DFT results

orthorhombic Mg3PAs (space group #67)
functional: AM05
theoretical energy band gap: 0.43 eV

trigonal Sn3Ge4Si5 (space group #156), -0.5% biaxial strain in the (0001) plane
functional: PBEsol
theoretical energy band gap: 0.00 eV